Calculated properties

Compound & System & Theory & Remark & Common logarithm of the fraction of sites occupied by the intact molecule at equilibrium at 250 °C, disregarding reactions \\
\hline
amorphous SiO2 with 4.1 OH per nm² & RuO4 adsorbed on a full inhibitor layer of butylphosphonic acid (bound by BuPO3H2 + OH* → PC4H10O3* + H2O; 3.4 per nm²), less one molecule per cell,, 1.45 nm² cell, gas at 10 Pa & transition-state theory on rev-vdW-DF2//r2SCAN+rVV10 & not checked against measurements; one patch of a glass that a learned potential made; the slab has a lower form; with estimated vibrations & -7.9 \\